a (10-11) grain boundary in Ru with C in hole 1 and its tight atom taken out / PET-MAD (a learned potential) / segregation energy per point defect: -0.942 eV / grain-boundary energy γ$_{GB}$: 0.849 J/m^2 / grain-boundary free volume: 0.719 Å
Ru(11$\bar{2}$2) GB with S_i at site 1 / r2SCAN / segregation energy per point defect: -0.96 eV / grain-boundary energy γ$_{GB}$: 0.135 J/m^2 / grain-boundary free volume: 0.551 Å / grain boundary specific resistivity: 0.6492 fΩ m²
Co Σ3(111) CSL boundary with B solute in interstitial void no. 1 (9-fold simulation cell) / PET-OMATPES (a learned potential) / segregation energy per point defect: -0.447 eV / grain-boundary energy γ$_{GB}$: -0.0227 J/m^2 / grain-boundary free volume: 0.0373 Å
Σ17(410) grain boundary in Mo with O at interstitial site 1 / PET-MAD (a learned potential) / segregation energy per point defect: -3.04 eV / grain-boundary energy γ$_{GB}$: 0.66 J/m^2 / grain-boundary free volume: 0.314 Å
S-doped Cu Σ17(410) grain boundary (dopants at both the spacious and the tight substitutional site) / PET-MAD (a learned potential) / segregation energy per point defect: -0.812 eV / grain-boundary free volume: 1.45 Å
Mo Σ13(510) GB with co-segregated interstitial O (site 1) and interstitial C (site 3) / r2SCAN / segregation energy per point defect: -1.59 eV / grain-boundary energy γ$_{GB}$: -0.0621 J/m^2 / grain-boundary free volume: 0.719 Å / grain boundary specific resistivity: 1.111 fΩ m²
Σ5(310) GB in W with interstitial Cl at site 3 / PET-MAD (a learned potential, grain ang: 16, relaxed ang: 12) / segregation energy per point defect: -3.49 eV / grain-boundary energy γ$_{GB}$: -1.37 J/m^2 / grain-boundary free volume: 1.10 Å
a Σ3(111) grain boundary in Ir with P for its roomy atom, in a 3-fold cell / PET-MAD (a learned potential) / segregation energy per point defect: 0.0864 eV / grain-boundary energy γ$_{GB}$: 0.149 J/m^2 / grain-boundary free volume: 0.680 Å